Computed values

ordered Cs2CaTe1.5S0.5 (Cm), [001]–[010] shear strain: +1.5%
functional: HSE06
computed direct gap Eg,dir: 3.256 eV

KPt2Se3 (potassium platinum selenide) (R-3m), same cell size and shape as RbPt2Se3
functional: HSE06
computed direct gap Eg,dir: 1.833 eV

ReO3-type ScF3
functional: HISS
computed direct gap Eg,dir: 10.60 eV

CsBaSbBr6 (P312)
functional: r2SCAN
computed direct gap Eg,dir: 3.476 eV